Simulation summary

crystal & case & theory & remark & mean bond length of F bound to 1 cation (at the face with the higher vacuum level) [Å] & mean Bader charge of F bound to 1 cation (at the face with the higher vacuum level) [e] & mean bond length of F bound to 3 cations (at the face with the higher vacuum level) [Å] & mean Bader charge of F bound to 3 cations (at the face with the higher vacuum level) [e] & mean bond length of O bound to 3 cations (at the face with the higher vacuum level) [Å] & mean Bader charge of O bound to 3 cations (at the face with the higher vacuum level) [e] \\
\hline
isolated slab with 8 metal-atom layers built from bulk P42/nmc Hf0.5Zr0.5O2 in the (100) orientation & Miller indices referred to a 3.6 × 3.6 × 5.2 Å cell, alternating Hf and Zr planes, 3 O each replaced by 2 F per surface per 37 Å² cell & r2SCAN+rVV10 & not checked against measurements; it may have no barrier to the lower form; only metastable & 1.89 & -0.66 & 2.29 & -0.78 & 2.07 & -1.27 \\